First-principles data

RuNiCuAl3 (P3m1)
functional: PBEsol
mean density of states in a window of roughly ±0.4 eV centred on E_F: 0.454 states/eV per atom

Si4C (C2), neutral Si-site vacancy (V_{Si}) (site 2 of 5), 40-atom cell, Si-rich
functional: r2SCAN
E_f: 3.21 eV

rhombohedral Bi2Se3, Hf at the Bi position (Hf_{Bi}), 1 in 14
functional: r2SCAN+rVV10
a-axis length: 4.165 angstrom
cell parameter along the c axis: 28.82 angstrom
doped-site bond distance d_avg, averaged over the 6 nearest neighbours: 2.706 angstrom
ΔV/V (per-atom volumes): -0.599 %

C2N2H5Cl (Cmc21), 2D slab, 3 layers
functional: SevenNet-0+D3(BJ) (machine-learned potential)
energy of cleavage: 0.19 J m-2

K2InGaS4 (Pc)
functional: AK13
calculated energy band gap: 3.55 eV

YHfP2 (11-20) surface (R-3m), 3.8 Å film
functional: WC
work function: 3.23 eV

MgNi2Cu3 (0001) surface (R-3m), 12.5 Å film
functional: BEEF-vdW
work function: 4.28 eV

Mo2S3Te (P2/m), sheet, 1 layer
functional: HSE06+BSE
binding energy of the lowest Q = 0 exciton: 0.515 eV
energy of the lowest optically active exciton: 1.571 eV